Formula  Symmetry  Case  Functional  Result
cadmium telluride (CdTe2)  No. 205  temperature: 600, bands: hse06, doping: 19  r2SCAN's bands fitted to HSE06's (with spin-orbit coupling)  band gap (+) or band overlap (−) of the band structure used, in HSE06 with SOC 0.98 eV
platinum titanium oxide (Pt2TiO6)  No. 34  -  r2SCAN  G 102 GPa; E-modulus 267 GPa
niobium germanide (Nb19Ge5)  No. 10  (22-1) facet  r2SCAN  work function Φ 3.8 eV
cesium cadmium telluride (Cs2Cd3Te4)  No. 72  temperature: 300  r2SCAN+rVV10  phonon thermal conductivity κph in the direction where it is highest, from the Boltzmann equation with r2SCAN at 300 K 0.58 W/m-K; isotope-pure κph at T = 300 K, averaged over directions (BTE, r2SCAN) 0.53 W/m-K; τ_4ph⁻¹/τ_tot⁻¹ for heat-carrying modes (r2SCAN-BTE, T = 300 K) 14.7 %; phonon mean free path at which the normalized cumulative κL reaches 0.5 (BTE with r2SCAN, T = 300 K) 12.0 nm; lattice thermal conductivity κa at 300 K from r2SCAN BTE calculations 0.56 W/m-K; r2SCAN lattice thermal conductivity κL in the b direction at 300 K from the phonon Boltzmann equation 0.58 W/m-K